Simulation summary

We ran PBEsol on alpha-Ta2C (space group P-3m1) (+1.12% shear strain between [1-100] and [0001]) and found that its spectral reflectance at 589 nm is 47.40 %, its refractive index at 589 nm is 3.416, its imaginary part of the refractive index at 589 nm is 2.545, its refractive index at 193 nm is 2.172 and its imaginary part of the refractive index at 193 nm is 2.061. We ran LDA on SnPbSeTe (space group P4/nmm) and found that its spectral reflectance at 589 nm is 65.53 %, its refractive index at 589 nm is 4.691, its imaginary part of the refractive index at 589 nm is 4.696, its refractive index at 193 nm is 1.260 and its imaginary part of the refractive index at 193 nm is 1.686. When TiMoNiAl5 (space group Pmm2) is calculated with TPSS, the spectral reflectance at 589 nm is 47.15 %, the refractive index at 589 nm is 3.381, the imaginary part of the refractive index at 589 nm is 2.529, the refractive index at 193 nm is 1.420 and the imaginary part of the refractive index at 193 nm is 3.042. We ran r2SCAN+rVV10 on Mn2FePtPd2 (space group P4mm) (remark: not the ground state) and found that its spectral reflectance at 589 nm is 54.70 %, its refractive index at 589 nm is 2.296, its imaginary part of the refractive index at 589 nm is 3.068, its refractive index at 193 nm is 1.090 and its imaginary part of the refractive index at 193 nm is 1.885.